Within r2SCAN+SOC, Sr3Al2Ge2 [Immm] (remark: The undoped crystal's own electrons and holes change the coefficient by 10 μV/K or more up to 10²¹ per cm³ at 300 K, up to 10²¹ at 600 K and up to 10²¹ at 900 K, and the second set's often at heavier doping and lower temperature too. Those values, of which some even have their sign reversed, hang on the overlap, and on giving electrons and holes the same relaxation time. r2SCAN can close a real gap. HSE06 gives these bands no gap) is found to have an undoped electrical conductivity over relaxation time along the c axis at 300 K of 11 ×10¹⁸ per Ω m s, an undoped electrical conductivity over relaxation time along the c axis at 600 K of 10 ×10¹⁸ per Ω m s and an undoped electrical conductivity over relaxation time along the c axis at 900 K of 10 ×10¹⁸ per Ω m s.

Within DFT-r2SCAN, Ba2LaNbO6 [C2/m] (remark: has imaginary modes) is found to have a minimum phonon frequency (negative if imaginary) of -15 1/cm and a phonon cutoff frequency of 765 1/cm.

Within DFT-r2SCAN, AgCu2AsS4 [I-42m] is found to have a maximum thickness-shear-mode (TSM) coupling coefficient k² of 1.3 %, a largest effective transverse piezoelectric coefficient of a clamped film of 0.23 C/m² and a maximum energy harvesting figure of merit of 0.4 GPa.

Within DFT-r2SCAN, Sc3S4 [C2/m] is found to have a superconducting Tc (mu* = 0.10) of 0.00 K and a superconducting Tc (mu* = 0.16) of 0.00 K.